DFT results

| compound | space group | system | method | remark | result | lab value |
|---|---|---|---|---|---|---|
| cubic La₄GeSe₃ | Pm-3m | - | r2SCAN+rVV10 | - | formation energy per atom -2.02 eV atom⁻¹ | - |
| trigonal GaLiGe₂Si₅As₂ | P3m1 | (01-17) face | r2SCAN+rVV10 | perhaps lowered by a distortion | surface energy σ 1.11 J m-2 | - |
| CuZn2Au3Si2Te8 | P-4 | - | AMSET without the carriers' screening of phonons (r2SCAN's bands fitted to HSE06's, with spin-orbit coupling) | - | AMSET-calculated hole mobility μh at 600 K 67 cm² V⁻¹ s⁻¹; maximum p-type power factor at 600 K from AMSET 18.5 μW/(cm K²); Seebeck coefficient calculated with AMSET at 600 K and a hole concentration of 10¹⁹ cm⁻³ 331 uV/K; peak p-type ZT at 600 K with an assumed lattice thermal conductivity 0.69; hole mobility μh at 600 K along the second-highest-mobility axis (AMSET) 62 cm² V⁻¹ s⁻¹; hole POP scattering rate at 600 K (undoped crystal) 57.0 per ps | - |
| GeO2 | P-31m | - | HSE06 | - | net magnetization 0.00 μB/atom | - |
| spinel Ni₂MgO₄ | - | - | r2SCAN | - | net magnetization 0.29 μB/atom | - |
| tetragonal CrBe₁₉O₂₀ | P-4m2 | - | r2SCAN+U | - | maximum magnetic moment on an individual atom 2.73 Bohr magnetons; magnetic polarization J 0.00 T; energy advantage of parallel spin alignment over the best alternative arrangement -517 meV per magnetic atom | - |
| sphalerite zinc selenide | - | - | r2SCAN | - | fraction of the positive contribution to thermal expansion canceled by modes with negative Grüneisen parameters at 300 K (r2SCAN) 14 %; orientationally averaged coefficient of linear thermal expansion αL at 300 K from fully quasiharmonic r²SCAN calculations 8.2 ppm/K; isochoric thermal pressure coefficient with all vibrational modes fully excited (r2SCAN) 1.59 MPa/K | linear thermal expansion coefficient 7 10⁻⁶/K (298 K, approximate value) |
| tetragonal GaAgCs₂Br₄Cl₂ | I4/mmm | (110) face | r2SCAN+rVV10 | - | surface energy σ 0.23 J m-2 | - |
| LiScTiB6 | P6mm | - | r2SCAN | - | formation energy per atom -0.66 eV atom⁻¹ | - |
| LiSmBi2 | P4/nmm | - | r2SCAN | - | volume 27.1 Å3/atom | - |
| trigonal AgMgB | P-3m1 | - | r2SCAN | - | volume 13.9 Å3/atom | - |
| monoclinic Ir₂ZrY₄ | C2/c | - | r2SCAN | - | line resistivity at 8 nm linewidth and 300 K (square cross-section, r2SCAN) 196.0 μΩ cm | - |